DFT results

gas-phase reaction CH3CH2NH2 → C2H5 + NH2 by a collision-limit estimate on ωB97M(2)//PBE0-D3(BJ) with Lindemann falloff (remark: not checked against measurements) -> log₁₀ kub (s⁻¹), upper bound at T = 300 °C and p(N₂) = 100 Pa -13.8
the gas-phase reaction NbCp(CO)4 → Nb(CO)4 + Cp by a collision-limit estimate on ωB97M(2)//PBE0-D3(BJ) with Lindemann falloff (remark: not checked against measurements) -> log₁₀ kub (s⁻¹), upper bound at T = 300 °C and p(N₂) = 100 Pa -24.6
gas-phase reaction Sc(Me-amd)3 → Sc(CH3NC(CH3)NCH2)(Me-amd) + HMe-amd, HMe-amd: N,N'-dimethylacetamidine, Me-amd: N,N'-dimethylacetamidinate by transition-state theory on PBE0-D3(BJ) with Lindemann falloff (remark: the same calculation in ωB97M-V missed its lab check on main-group rates; the saddle lies below the separated products; a bond opens before this saddle, over an unknown barrier) -> log₁₀ kub (s⁻¹), upper bound at T = 300 °C and p(N₂) = 100 Pa -7.4
gas-phase reaction BH2N(C(CH3)(NCH3))(CH3) → BH2N(C(CH3)(N))(CH3) + CH3 by a collision-limit estimate on ωB97M(2)//PBE0-D3(BJ) with Lindemann falloff (remark: not checked against measurements) -> log₁₀ kub (s⁻¹), upper bound at T = 300 °C and p(N₂) = 100 Pa -10.5